- triclinic Cd2Te3O8 (P1, no. 1): r²SCAN volume 17 Å³/atom